formula & space group & system & functional & remark & result \\
\hline
diamond cubic Si & Fd-3m & Au on Si's site, charge +1, spin 1, about Cs symmetry, nucleus: Si with 4 Si at 2.35 to 2.36 Å, 5.91 Å from the atom with the most spin, mean of 3 alike & PBEsol on HSE06 geometries & the ground state is unsure & spin-up minus spin-down electron count in the atom's Voronoi cell 0.031 electrons \\
α-quartz SiO2 & P3221 & Ir on Si's site, charge 0, spin 3/2, about C1 symmetry, nucleus: Si with 4 O at 1.61 to 1.62 Å, 3.19 Å from the atom with the most spin & DD-PBE0 on HSE06 geometries & - & spin-up minus spin-down electron count in the atom's Voronoi cell 0.006 electrons \\
baddeleyite-type hafnium oxide & - & C replacing O complexed with C replacing O, charge +1, spin 1/2, on the O site with 3 Hf at a mean 2.08 Å and the O site with 3 Hf at a mean 2.08 Å, about C1 symmetry, nucleus: Hf with 5 O at 2.08 to 2.18 Å and 2 C at 2.22 to 2.29 Å, 2.29 Å from the atom with the most spin & hybrid DFT (HSE06) & - & spin-up minus spin-down electron count in the atom's Voronoi cell 0.168 electrons; atomic p spin population ρp (PAW sphere) 0.009 electrons; d-orbital spin population in the atom's PAW sphere 0.139 electrons \\
4H-silicon carbide & P6_3mc, no. 186 & Al replacing Si complexed with H in an interstitial position, 4H polytype, charge -1, spin 1/2, on the quasi-cubic site of Si, about Cs symmetry, nucleus: C with 3 Si at 1.85 to 1.87 Å, 1 Al at 1.99 Å and 1 H at 2.06 Å, 2.06 Å from the atom with the most spin, mean of 2 alike & r2SCAN on HSE06 geometries & this charge is never the stable one & spin-up minus spin-down electron count in the atom's Voronoi cell 0.054 electrons \\